Computed values

formula, system, functional, remark, specific resistance added to the clean boundary's [fΩ m²], specific resistance [fΩ m²], mean electron reflection probability [%], Landauer conductance per area [×10¹⁵ S/m²]
bcc-Mo Σ11[1-10](332) STGB with Ta impurities, "replacing Mo, 4.3 solute atoms per nm²", r2SCAN + Landauer transport, this method missed its lab check on pure metals' clean boundaries; may not be converged, -0.026, 0.888, 51.7, 0.5817
W at the symmetric (11-24)[1-100] tilt GB in Ru (hcp), "replacing Ru, 1.55 solute atoms per nm²", r2SCAN + Landauer transport, this method missed its lab check on pure metals' clean boundaries; may not be converged, -0.003, 0.740, 56.6, 0.7646
O at the Σ9 symmetric tilt GB in fcc Cu with boundary plane (221) and tilt axis [1-10], "interstitial, 5.21 solute atoms/nm²", LAK + Landauer transport, the same calculation in r2SCAN missed its lab check on pure metals' clean boundaries, 0.569, 0.822, 48.3, 0.5878